Computed values

compound, space group, case, method, remark, net moment [μB/atom]
Hf2VS4Se2, C2/m, "2D form, 2 layers thick", r²SCAN+D3(BJ), -, 0.11
BaSrLaFeO6, F-43m, -, PBEsol, not the ground state, 0.30
WTi3O8, Immm, -, PBEsol, -, 0.07
NdAlSiGe, P3m1, -, PBEsol+SOC, -, 0.86
Fe7Co2, P-3m1, "(0001) face, 7.3 Å thick film", r²SCAN+rVV10, -, 2.62
Fe4CoSi, P4/mmm, "(101) face, 10.6 Å thick film", r²SCAN+rVV10, -, 2.01
MnIr5, Cmmm, "(010) face, 22.7 Å thick film", PBEsol, -, 0.30
CuV2F12, P-1, -, r²SCAN+D3(BJ)-ATM, -, 0.07
Zr2VSi2, P4/mbm, "(100) surface, 13.3 Å film", PBEsol, -, 0.20
Co6Cu, C2/m, "(001) face, 7.3 Å thick film", PBEsol+SOC, -, 1.46
Fe2AlCd11, Cm, -, WC, -, 0.30
TiVCoAl, F-43m, "(110) face, 10.5 Å thick film", TASK, doubtful, 0.79